First-principles data

Q: What does DFT (r2SCAN) give for the MgHfBi (100) surface (P4/nmm) (film 6.5 angstroms in thickness)?
A: The calculated band gap is 0.00 eV.

Q: What does HSEsol give for Pd$_2$CuIn$_3$ (P4/mmm)?
A: The calculated band gap is 0.00 eV.

Q: What does r2SCAN+SOC give for the (100) surface of MgZr3 (Pmmn) (10.3 Å film)?
A: The calculated band gap is 0.00 eV.

Task: estimate the PBE0@PBE result for a two-dimensional crystal of 2H-WTe$_2$ (P6$_3$/mmc) (4-layer slab).
Answer: calculated band gap 1.96 eV
Experiment gives WTe2 (1T', 6-layer polytype) a band gap of 0.06 eV (quantum spin Hall monolayer on bilayer graphene/6H-SiC, scanning tunneling spectroscopy).

Task: estimate the rev-vdW-DF2 result for a (100)-oriented film of Y$_2$Au$_2$Pb (thickness: approx. 8 Å).
Answer: calculated band gap 0.00 eV

Q: What does DFT (r2SCAN) give for LiLuTe2 (R-3m)?
A: The calculated band gap is 1.41 eV.

Q: What does DFT (PBEsol) give for the CaNiSi$_2$ (001) surface (Cmcm) (film 7.8 angstroms in thickness)?
A: The calculated band gap is 0.00 eV.

Task: estimate the hybrid DFT (HSE06) result for the WPt$_2$Ge$_3$ (010) surface (Pmc2$_1$) (film 9.3 angstroms in thickness).
Answer: calculated band gap 0.00 eV